Calculated properties

orthorhombic AuAg(010) (Pmmn), 10.1 Å thick film by revPBE (remark: doubtful: it includes the strain energy of another functional's geometry) → specific surface energy 0.62 J/m²
PtSi, thin (010)-oriented layer, thickness ~7 Å, Ti replacing the outermost Pt atoms by DFT (PBE) → magnetic moment 0.05 μB per atom